Within r2SCAN, the Ge3≡Ge• center with its central Ge replaced by B near the interface between Al2O3 and Ge(001) (0.5 Å into the Ge from interface 2, the lower (001) face of Ge against Al2O3) (remark: one site in one model; not checked against measurements) is found to have a passivation reaction energy (negative if exothermic) exchanging atoms with α-rhombohedral B and Ge (Fermi level at mid-gap of Ge) of 1.21 eV.